gas-phase reaction SnMe(NMe2)3 → SnMe(NMe2)2 + NMe2 / a collision-limit estimate on r2SCAN-D4//PBE0-D3(BJ) (remark: not checked against measurements) / log10 of the upper-bound first-order rate constant (s⁻¹) in the high-pressure limit at 200 °C: -2.0 / log10 of the upper-bound first-order rate constant (s⁻¹) in the high-pressure limit at 300 °C: 1.9 / log10 of the upper-bound first-order rate constant (s⁻¹) in the high-pressure limit at 400 °C: 4.7
free-standing (110) film of 10 cation layers cut from zinc blende (F-43m) AlN, 2×2 slab with HF adsorbed on both sides, 3 per 54 Å² on each, indexed to a 4.4 × 4.4 × 4.4 Å cell / r2SCAN+rVV10 (remark: not checked against measurements) / avg. cation Bader charge, cation layer no. 1 from surface, avg. of both faces: 2.42 e / avg. cation Bader charge, cation layer no. 2 from surface, avg. of both faces: 2.41 e / avg. cation Bader charge, cation layer no. 3 from surface, avg. of both faces: 2.41 e / avg. cation Bader charge, cation layer no. 4 from surface, avg. of both faces: 2.41 e / avg. cation Bader charge, cation layer no. 5 from surface, avg. of both faces: 2.41 e
cubic ruthenium aluminide in Pm-3m, no. 221, Ir_{Al} / RPBE (remark: it's magnetic in only some functionals) / Ir defect site moment along the supercell's total magnetic moment: 0.00 Bohr magnetons
β-Si3N4(0001) with 6.0 NH2 and 6.0 NH per nm², band of the bend of NH bonded to two Si (the 2nd highest in wavenumber of 3 such; one mode per cell) at the reacting site after the step N-H* + SiMe3Cl → N-SiMe2Cl* + CH4, 1.5 nm² cell / GGA-PBEsol (remark: not checked against measurements; the product may have lower forms) / IR intensity per cell with the field normal to the surface: 0.0 km/mol
aqueous conversion of [Mn(C2H3N3)(H2O)5]²⁺ (octahedral, sextet, ligand bound by 1 ring N, protonated at ring N) to [Mn(C2H3N3)(H2O)4]²⁺ (trigonal bipyramidal, sextet, ligand bound by 1 ring N, protonated at ring N), balanced by liquid water; ligand, in any protonation state: 1,2,4-triazole / LC-ωPBE-D3(BJ)/SMD//B3LYP-D4 with no outer waters (remark: not checked against measurements) / standard Gibbs energy change (ΔG°, 25 °C): 11.8 kJ/mol
gaseous WO(OH)⁻, anion of: hydroxooxotungsten / ωB97M-V//ωB97X-D3(BJ) (remark: a ground state's spin is unsure) / ground-state spin multiplicity (2S + 1): 3
gaseous SbCl2(OH) / PBE0-D3(BJ) / d(Sb-Cl), centre to ligand: 2.347 Å / d(Sb-O), centre to ligand: 1.932 Å / intrinsic atomic orbital charge on the central Sb: 1.23 e / QTAIM charge on the central Sb: 1.73 e
(110)-oriented 180° domain boundary in polar orthorhombic HfO2, space group Pca2_1, with the tetragonal pattern kept and the polar layers shifted by half a cell / HSE06 on r2SCAN+rVV10 geometries (remark: not checked against measurements) / domain-wall energy: 381.4 mJ/m² / E_m of the whole wall for one step, with O retained in its cation tetrahedron: 30.6 mJ/m²
amorphous In-Ga-Zn oxide (In:Ga:Zn = 10:1:1), O atom (neighbours In at 2.08 Å (which has 6 O), In at 2.12 Å (5 O), In at 2.17 Å (5 O)), defect-free, quenched sample 4, 1 eV broadening, energy scale calibrated to ZnO's measured peak / r2SCAN with half a core hole (remark: such values missed their lab check; a learned potential made the glass) / E_onset (O K-edge, σ = 0.25 Mb): 530.70 eV / E_centroid (O K-edge XAS, 528–548 eV): 538.43 eV / O K-edge XAS peak position (1st of 4 peaks): 532.7 eV / O K-edge photoabsorption peak location (no. 2 of 4): 536.9 eV / energy position of peak 3 of 4 in the O K-edge absorption spectrum: 540.1 eV / position of the 4th of 4 absorption peaks at the O K edge: 541.8 eV
zb-Al0.67Sc0.33N with 18.8% of the cations replaced by Mg and 6.25% of the N sites left vacant for charge compensation, zero stress, one Al23Sc16Mg9N45 special quasirandom structure (SQS) / r2SCAN+rVV10 / average QTAIM atomic charge of Al: 2.46 e / average QTAIM atomic charge of Sc: 1.86 e / average QTAIM atomic charge of Mg: 1.66 e / average QTAIM atomic charge of N: -2.25 e
rhombohedral indium gallium zinc oxide in R3m, no. 160, Sb_{In}, ordered approximant, net defect charge +2 e, 1×10²⁶ defects/m³, e-ph scattering omitted / HSE06 (partly with r2SCAN force constants) + T-matrix and Boltzmann transport (remark: the same calculation in r2SCAN missed its lab check on dopants that give free carriers; the defect's scattering is probably a little low; the real, disordered material conducts heat much less well) / average phonon-defect scattering rate at 0.5 THz due to force-constant changes only: 0.011 ns⁻¹ / average phonon-defect scattering rate at 1 THz due to force-constant changes only: 0.15 ns⁻¹ / average phonon-defect scattering rate at 1.5 THz due to force-constant changes only: 0.69 ns⁻¹ / average phonon-defect scattering rate at 2 THz due to force-constant changes only: 2.5 ns⁻¹ / average phonon-defect scattering rate at 3 THz due to force-constant changes only: 55 ns⁻¹ / average phonon-defect scattering rate at 4 THz due to force-constant changes only: 74 ns⁻¹
the gas-phase dissociation CrF2⁻ → CrF + F⁻ / ωB97M-V//ωB97X-D3(BJ) (remark: not checked against measurements) / dissociation energy (T = 0 K): 3.33 eV
electron ionization of gaseous RuCl(OH) with neutral loss of RuCl to leave OH⁺ and 2 free electrons / CCSD(T)//ωB97X-D3(BJ) (remark: not checked against measurements) / thermodynamic threshold (T = 0 K): 16.85 eV
interstitial C at the asymmetric 104° grain boundary (2 -3 5)/(-1 0 -1) in MnP-type NiSi, site ranked 133 of 147 from the most stable by a learned potential, 0.79 solute atoms per nm² / GGA-PBEsol (remark: not checked against measurements; may depend on the cell's size) / energy of segregation from the most favourable site in bulk NiSi (negative if exothermic): 0.32 eV
gas-phase reaction ZrEt(OMe)3 → ZrH(OMe)3 + C2H4 / CCSD(T)//PBE0-D3(BJ) (remark: not checked against measurements) / enthalpy of activation, ΔH‡, at T = 298 K for one step: 138.2 kJ/mol
gaseous TiHF3, name: trifluorohydridotitanium / CCSD(T)//ωB97X-D3(BJ) (remark: not checked against measurements) / vertical ionization potential: 12.42 eV / adiabatic IE with rearrangement upon ionization: 9.53 eV / vertical EA: 0.83 eV / EA_ad: 1.58 eV / first VDE of the corresponding monoanion: 2.25 eV